Computed values

According to transition-state theory on rev-vdW-DF2//r2SCAN+rVV10 (no better than guessing on published processes), the initial uptake of trichloro(cyclopentadienyl)hafnium with no inhibitor on clean Ru(0001) vs. amorphous HfO$_2$ with 6.7 OH/nm² (precursor partial pressure 10 Pa) (remark: this method missed its lab check on sticking probabilities; first steps on ideal surfaces, not a film's selectivity; one patch of a glass that a learned potential made; this approach missed its lab check on selectivity; uptake on HfO2 may be too high; uptake on Ru(0001) may be too high) has a log10 of the relative uptake rate on Ru(0001) versus HfO$_2$ at 150 °C of 0.0, a log10 of the relative uptake rate on Ru(0001) versus HfO$_2$ at 250 °C of 0.0 and a log10 of the relative uptake rate on Ru(0001) versus HfO$_2$ at 350 °C of 0.0.